DFT results

Ti₂MoPtSi₄ (#6) by DFT (PBEsol) → electronic density of states near the Fermi level (within about 0.2 eV) 0.694 states/eV per atom
Hf2P (P-62m), -3% biaxial strain in the (0001) plane by DFT (PBEsol) (remark: doubtful) → electronic density of states near the Fermi level (within about 0.2 eV) 0.458 states/eV per atom
AlBAs₂ (#187) by PBE+D3(BJ) → electronic density of states near the Fermi level (within about 0.2 eV) 0.071 states/eV per atom
ZrNbNi₂ (#6) by rSCAN → electronic density of states near the Fermi level (within about 0.2 eV) 1.012 states/eV per atom, ⟨vF⟩ 1.959 10⁵ m/s
Ta₄VC₅ (#166) by optB88-vdW → electronic density of states near the Fermi level (within about 0.2 eV) 0.389 states/eV per atom
Ca₃Pb (#221), uniaxial strain ∥ [001]: +1.6% by DFT (PBEsol) (remark: doubtful) → electronic density of states near the Fermi level (within about 0.2 eV) 0.289 states/eV per atom
HfFe₂ (#227) by DFT (PBE) → electronic density of states near the Fermi level (within about 0.2 eV) 0.754 states/eV per atom, electron spin polarization in an energy window around EF -1.84 %, largest local magnetic moment (spin contribution) 1.798 Bohr magnetons
Ga2MnSi (Fm-3m) by DFT-LDA (remark: not the ground state) → electronic density of states near the Fermi level (within about 0.2 eV) 0.974 states/eV per atom, ⟨vF⟩ 3.270 10⁵ m/s, electron spin polarization in an energy window around EF -62.56 %, largest local magnetic moment (spin contribution) 2.891 Bohr magnetons
ReSSe (P-3m1) by DFT (PBE) → electronic density of states near the Fermi level (within about 0.2 eV) 0.635 states/eV per atom
Co₂PtPd₅ (#123) by LDA (VWN) → electronic density of states near the Fermi level (within about 0.2 eV) 1.536 states/eV per atom, electron spin polarization in an energy window around EF -57.57 %, largest local magnetic moment (spin contribution) 1.986 Bohr magnetons
W₂Rh₃Co₃ (#38), [001] axis strained by +3%, remaining dimensions unchanged by DFT (PBEsol) → electronic density of states near the Fermi level (within about 0.2 eV) 0.657 states/eV per atom, electron spin polarization in an energy window around EF -12.95 %, largest local magnetic moment (spin contribution) 0.611 Bohr magnetons, uniaxial normal stress (compression negative) 13.53 GPa
BaTiTe₃ (#194) by DFT (PBEsol) → electronic density of states near the Fermi level (within about 0.2 eV) 0.433 states/eV per atom
FePd (P-6m2) by DFT (PBE) → electronic density of states near the Fermi level (within about 0.2 eV) 0.989 states/eV per atom, ⟨vF⟩ 3.208 10⁵ m/s, electron spin polarization in an energy window around EF -71.04 %, largest local magnetic moment (spin contribution) 2.890 Bohr magnetons [experiment: FePd (CuAuI type, P4/mmm): ordered moment 2.85 μB (for Fe)]
TaWS₂Se₂ (#187), uniaxial strain ∥ [112̄0]: +1.6% by PBE+D3(BJ) → electronic density of states near the Fermi level (within about 0.2 eV) 0.436 states/eV per atom
TaReS₂Se₂ (#187) by PBE+D3(BJ) → electronic density of states near the Fermi level (within about 0.2 eV) 0.682 states/eV per atom, electron spin polarization in an energy window around EF 20.83 %, largest local magnetic moment (spin contribution) 0.320 Bohr magnetons
Zn₃Al₅ (#10) by optB88-vdW (remark: doubtful) → electronic density of states near the Fermi level (within about 0.2 eV) 0.303 states/eV per atom